Computed values

According to r2SCAN meta-GGA, Ag2CrTi2S6 (space group C2/m) has a gap slope with pressure of -97.3 meV/GPa, a calculated gap slope with log volume of 1.99 eV, a calculated least direct gap slope with log volume of 2.17 eV, a log moment slope with log volume of 0.11 and a hydrostatic bulk modulus of 20.4 GPa.
According to r2SCAN meta-GGA, the 189Os Mössbauer spectrum of ZrOs (space group Pm-3m) has an isomer shift against a source of ¹⁸⁹Ir (Os) of -0.95 mm/s and a quadrupole coupling (Os) of 0.00 mm/s.
According to r2SCAN meta-GGA, Ruddlesden–Popper Sr3Ti2O7 (space group I4/mmm) has a distance to the next valence band of 0.00 eV.
At the r2SCAN+U level, Fe3BO6 (space group Pnma) shows a net moment of 0.0 μB per atom.
According to r2SCAN meta-GGA, Rh4SiB (space group C2/c) has a colour CIELAB (L*) of 81, a colour CIELAB (a*) of -1, a colour CIELAB (b*) of 9 and a colour CIELAB (C*) of 9.
At the r2SCAN+rVV10 level, Tl3USe3 (space group P21/m) shows a mean Bader basin volume (Tl) of 35.7 Å³, a mean Bader basin volume (U) of 22.2 Å³ and a mean Bader basin volume (Se) of 31.5 Å³.
According to r2SCAN meta-GGA, Cs3La(AsO4)2 (space group P-3m1) has a hole mass (in the ab plane) of 12 m_e and a hole mass (along c) of 40 m_e.
At the r2SCAN with spin–orbit coupling level, BaInIO6 (space group P312) shows a valence spin splitting of 10 meV and a conduction spin splitting of 0.00 meV.
According to r2SCAN+rVV10, Tl3NpBr7 (space group Cm) has an energy above hull of 58 meV/atom, a cohesive energy of 3.28 eV/atom, a density of 6.32 g/cm³ and a formation energy with spin-orbit coupling of -1.196 eV/atom.
At the r2SCAN meta-GGA level, AgGa4Al7 (space group P-3m1) shows an energy of formation of 0.1 eV per atom.
At the r2SCAN+U level, Mn3O2F4 (space group C2/m) shows an energy above hull of 44 meV/atom and a density of 4.32 g/cm³.
According to r2SCAN+U, AgBiNiF6 (space group P-31c) has a hole mass (along c) of 22 m_e.